Calculated properties

[PBEsol (partly with r²SCAN force constants) + T-matrix and Boltzmann transport] monoclinic gallium(III) oxide, As_O defect, 3-fold O site (bonded to 2 tetrahedral Ga), q = +1, without phonon–carrier scattering, defect density 1e20 cm⁻³, within the RTA at 300 K (remark: the same calculation in r2SCAN missed its lab check on dopants that give free carriers; the defect's scattering is probably a little low): frequency below which phonons carry 50% of the heat = 2.0 THz, MFP at the 50% point of the phonon thermal conductivity accumulation function = 69 nm